Simulation summary

r2SCAN meta-GGA run on GaSb (F-43m), stretched along [211], otherwise unconstrained finished: volume change (at 1% tensile strain) = 0.6 %, volume change (at 2.5% tensile strain) = 1.4 %, volume change (at 5% tensile strain) = 2.9 %, volume change (at 7.5% tensile strain) = 4.4 %, volume change (at 10% tensile strain) = 6.0 %, volume change (at 12.5% tensile strain) = 7.5 %
r2SCAN meta-GGA run on Ag (Fm-3m), stretched along [100], otherwise unconstrained (remark: past the first instability in r2SCAN) finished: volume change (at 27.5% tensile strain) = 12.5 %, volume change (at 30% tensile strain) = 14.3 %, volume change (at 32.5% tensile strain) = 16.0 %, volume change (at 35% tensile strain) = 17.8 %, volume change (at 37.5% tensile strain) = 19.6 %, volume change (at 40% tensile strain) = 21.5 %